Calculated properties

crystal; space group; theory; remark; mixing enthalpy with respect to Pm-3m GaBi3 and Pm-3m GaMg3 [meV atom⁻¹]
GaMgBi2; P4/mmm; BEEF-vdW; doubtful: the cell and its end members may not have kept one structure; -31.36
Ga2Mg3Bi3; Fmmm; r²SCAN; doubtful: the cell and its end members may not have kept one structure; -58.88